{"formula": "ZnCu2AuY4", "sg": "R-3m", "case": "(10-10) slab, t_film = 4.3 Å", "xc": "r2SCAN+SOC", "calculated electronic band gap [eV]": 0.0}
{"formula": "Cu2Mg5Ca", "sg": "Immm", "xc": "DFT-HSE06", "calculated electronic band gap [eV]": 0.0}